a freestanding (110)-oriented monoclinic Hf₀.₅Zr₀.₅O₂ (P21/c) thin film with a thickness of 8 cation layers (cations ordered in alternating Hf and Zr planes, 1 NH₃ per surface, in-plane cell area 38 Å²) was studied in PBEsol on r2SCAN+rVV10 geometries (remark: not checked against measurements; sensitive to the arrangement of H), where its absolute vacuum-level difference between the two surfaces equals 0.16 eV.
a freestanding (101)-oriented monoclinic ZrO₂ (P21/c) thin film with a thickness of 8 cation layers (surface loading of 3 H₂O for every 42 Å² of each face) was studied in LDA on r2SCAN+rVV10 geometries (remark: not checked against measurements; sensitive to the arrangement of H), where its absolute vacuum-level difference between the two surfaces equals 0.01 eV.
a freestanding (101̄0)-oriented α-Ga₂O₃ (corundum structure, R3̄c) film 10 cation layers thick (Miller indices referred to a 5.0 × 5.0 × 13.4 Å cell, 7 H₂O adsorbed per 67 Å² surface cell on each side) was studied in r2SCAN on r2SCAN+rVV10 geometries (remark: not checked against measurements; some molecules are loosely bound and turn easily; sensitive to the arrangement of H), where its absolute vacuum-level difference between the two surfaces equals 0.79 eV.